Na2MnNiO4 (P2/m)
functional: TM
largest on-site spin moment: 2.754 μB

orthorhombic InVO4
functional: evGW@r2SCAN
calculated VBM–CBM gap: 6.26 eV

Ga2AlBAs4 (Cm), S substituting for As (site 1 of 4), 1 in 36
functional: GGA-PBEsol
remark: doubtful
substitution energy: -0.30 eV

Zr2AuB2 (Cmmm), hafnium incorporated on the zirconium sublattice (Hf(Zr)), 1 in 12
functional: r²SCAN
electronic density of states near the Fermi level (within about 0.4 eV): 0.445 states/eV per atom

Ba2Ag3In6 (P-62m)
functional: WC
remark: doubtful: it includes the strain energy of another functional's geometry
ΔE_f: -0.32 eV atom⁻¹

ZrSn3S4Se4 (C2/m), chlorine incorporated on the sulfur sublattice (Cl(S)) (next to 3 Sn), 1 in 8
functional: GGA-PBEsol
substitution energy: -0.89 eV

CuAlTiS4 (Imma), neutral sulfur vacancy (V(S)) (next to 1 Al, 1 Cu and 2 Ti), 28-atom cell, from the pure elements
functional: r²SCAN
formation energy: 2.91 eV

Mo2CSi(11-20) slab (P-6m2), 5.9 Å film
functional: HSE
work function Φ: 3.93 eV

FeW3 (Fm-3m), (110) surface, 8.7 Å film
functional: EAM (force field)
surface energy σ: 2.48 J m⁻²

Pd3Au(100) slab (I4/mmm), 7.9 Å film
functional: HSE
calculated VBM–CBM gap: 0.00 eV

ordered PtS1.25Te0.75 (Pm)
functional: rVV10
volume: 21.9 Å3/atom

NaLuPd6O8 (Pm-3), neutral oxygen vacancy (V(O)), 32-atom cell, from the pure elements
functional: LDA
remark: doubtful: it includes the strain energy of another functional's geometry
formation energy: 3.86 eV